DFT results

Compound	Space group	System	Method	Remark	Result
MnV<sub>2</sub>O<sub>5</sub>	Cmcm, No. 63	temperature: 300	DFT-r2SCAN	without scattering by spins	lattice thermal conductivity in its best direction at 300 K by the Boltzmann equation in r2SCAN 4.87 W/(m K); mean lattice thermal conductivity with one isotope of each element at 300 K by the Boltzmann equation in r2SCAN 3.89 W/(m K); lattice thermal conductivity along a at 300 K by the Boltzmann equation in r2SCAN 4.87 W/(m K); lattice thermal conductivity along b at 300 K by the Boltzmann equation in r2SCAN 2.88 W/(m K); lattice thermal conductivity along c at 300 K by the Boltzmann equation in r2SCAN 3.91 W/(m K)
ScInTe<sub>3</sub>	Cmc2<sub>1</sub>, No. 36	-	r²SCAN+rVV10	-	lattice thermal conductivity in its best direction at 300 K by the Boltzmann equation in r2SCAN 4.12 W/(m K)
K2PtO2	Immm	-	r²SCAN+rVV10	-	lattice thermal conductivity in its best direction at 300 K by the Boltzmann equation in r2SCAN 34.38 W/(m K)
Sr<sub>2</sub>ScTaO<sub>6</sub>	P2<sub>1</sub>/c, No. 14	-	DFT-r2SCAN	-	lattice thermal conductivity in its best direction at 300 K by the Boltzmann equation in r2SCAN 3.54 W/(m K)